{"formula": "polar orthorhombic (Pca21) Hf0.5Zr0.5O2 with Te on 6.25% of the cation sites", "case": "stress-free, one quasi-random Hf15Zr15Te2O64 cell, uniform polarization reversal through the tetragonal structure", "xc": "r²SCAN+rVV10", "transition-state volume per cation [Å³]": 34.02, "calculated band gap (at the transition state) [eV]": 3.80}
{"formula": "polar o-HfO2 with 12.5% of the cations replaced by Sn", "case": "zero external stress, single Hf28Sn4O64 SQS cell, concerted ferroelectric switching by O migration across the cation layers via Pbcm", "xc": "r²SCAN+rVV10", "transition-state volume per cation [Å³]": 32.31, "calculated band gap (at the transition state) [eV]": 4.38}
{"formula": "wurtzite GaN doped with 16.7% In on the cation sites", "case": "(0001) film, in-plane biaxial strain -3%, a single quasi-random Ga40In8N48 configuration", "xc": "r²SCAN+rVV10", "V/N_cation [Å³]": 22.82, "ratio of lattice constants c/a": 1.704, "ū (cell-averaged internal parameter)": 0.3685, "mean of the two in-plane normal stresses (positive in tension) [GPa]": -13.6}
{"formula": "silicon-doped wurtzite GaN (6.25% of the cation sites) with 2.08% compensating cation vacancies", "case": "zero external stress, single Ga44Si3N48 SQS cell, lowest-lying free (unconstrained) switching path found, 48-f.u. cell", "xc": "r²SCAN+rVV10", "transition-state volume per cation [Å³]": 22.81, "transition-state c/a ratio": 1.645, "calculated band gap (at the transition state) [eV]": 1.61}
{"formula": "monoclinic P21/c HfO2 with 6.25% cation-site Al doping and 1.56% of O sites vacant for charge compensation", "case": "polar-phase (111) in-plane lattice, ε_∥ = +3%, this phase in its lowest-energy epitaxial orientation, single quasirandom Hf30Al2O63 supercell", "xc": "r²SCAN+rVV10", "V/N_cation [Å³]": 33.31, "mean of the two in-plane normal stresses (positive in tension) [GPa]": -0.3}
{"formula": "wurtzite GaN with Sr on 25% of the cation sites and Sn on 25% of the cation sites", "case": "stress-free, one quasi-random Ga24Sr12Sn12N48 cell", "xc": "r²SCAN+rVV10", "V/N_cation [Å³]": 28.62, "ratio of lattice constants c/a": 1.588, "ū (cell-averaged internal parameter)": 0.3844}
{"formula": "rock salt AlN with Zn on 16.7% of the cation sites and Ti on 16.7% of the cation sites", "case": "stress-free, one quasi-random Al32Zn8Ti8N48 cell", "xc": "r²SCAN+rVV10", "V/N_cation [Å³]": 17.52}
{"formula": "wurtzite AlN with Cr on 33.3% of the cation sites", "case": "stress-free, one quasi-random Al32Cr16N48 cell", "xc": "r²SCAN+rVV10", "V/N_cation [Å³]": 21.34, "ratio of lattice constants c/a": 1.538, "ū (cell-averaged internal parameter)": 0.3931, "overall spin moment of the cell obtained from a parallel-spin initial guess [μ_B]": 48}